Simulation summary

Ge2SiN4 (Fd-3m) (+2% biaxial strain in the (111) plane) was studied in DFT-r2SCAN, where its frequency of the lowest Γ-point optical mode (negative values denote imaginary frequencies) equals 140.5 cm-1, its κl,avg (300 K) equals 34.88 W/(m·K), its 300 K lattice thermal conductivity (LTC) transverse to the c axis equals 33.51 W/(m·K), its phonon thermal conductivity along the c-axis at room temperature equals 37.60 W/(m·K) and its mean κ_lat of the monoisotopic crystal at room temperature equals 36.74 W/(m·K).
ordered Sc0.5Al0.5N (I41/amd) (-1.5% biaxial strain in the (110) plane) was studied in DFT-PBEsol, where its frequency of the lowest Γ-point optical mode (negative values denote imaginary frequencies) equals 155.6 cm-1.
Within PET-OMAD-S (machine-learned potential), WC-type zirconium monosulfide (-1% biaxial strain in the (10-10) plane) is found to have a frequency of the lowest Γ-point optical mode (negative values denote imaginary frequencies) of 331.7 cm-1.
BaCuAs (P-6m2) was studied in PET-OMat-S (machine-learned potential), where its frequency of the lowest Γ-point optical mode (negative values denote imaginary frequencies) equals 94.10 cm-1.
Within DFT-r2SCAN, ordered Si0.25Ge0.75 (R3m) (-1.5% biaxial strain in the (0001) plane) is found to have a frequency of the lowest Γ-point optical mode (negative values denote imaginary frequencies) of 58.79 cm-1.
Within DFT-HSE06, β-HfMo2O8 (C2/c) (-2% biaxial strain in the (001) plane) is found to have a frequency of the lowest Γ-point optical mode (negative values denote imaginary frequencies) of 69.79 cm-1.
Al2Se5 (I4/m) was studied in DFT-r2SCAN, where its frequency of the lowest Γ-point optical mode (negative values denote imaginary frequencies) equals 93.56 cm-1, its mean electronic dielectric constant ε∞ equals 8.181, its orientationally averaged refractive index in the long-wavelength limit equals 2.860 and its birefringence Δn (ne − no) equals -0.723.
Ag5InF8 (I-4) was studied in SevenNet-0 (machine-learned potential), where its frequency of the lowest Γ-point optical mode (negative values denote imaginary frequencies) equals 32.33 cm-1.